1. Hf<sub>4</sub>VFe<sub>5</sub> (P4/mmm): r2SCAN mean interband ε2 from 800 to 2500 nm 34
2. SrIrGe (P4/nmm): r²SCAN+rVV10 mean interband ε2 from 800 to 2500 nm 12
3. SrCu<sub>2</sub>Sn<sub>2</sub> (I4/mmm): r2SCAN mean interband ε2 from 800 to 2500 nm 12
4. TiTaRhIr (I-4m2): r2SCAN mean interband ε2 from 800 to 2500 nm 23